Calculated properties

Calculations on the etch step (*O)Si(CH3)3 + HF(g) → (*O)SiF(CH3)2 + CH4(g) (HF replacing CH3) on α-cristobalite SiO₂(101) with surface densities of 2.4 × 10^14 cm⁻² OSiMe3 and 2.4 × 10^14 cm⁻² OH (1.63 nm² surface cell) with r2SCAN+rVV10 yield a new silicon–fluorine bond length in the product of 1.60 Å.
With r2SCAN+rVV10, we obtain for the etch step (*Ge)(*Si)(*SiF)SiF + F2(g) → (*Ge)(*SiF)SiF2 + *SiF (F2 breaking the Si-Si back bond; Ge in place of one of the site's Si neighbours) on (2×1)-reconstructed Si(100) surface with each dimer atom capped by a single F (1.18 nm² surface cell) a length of the new Si-F bond in the product (shorter of two) of 1.58 Å and a length of the new Si-F bond in the product (longer of two) of 1.63 Å.